{"formula": "Ba3NTe", "sg": "Imma", "xc": "r²SCAN", "bulk modulus K [GPa]": 22}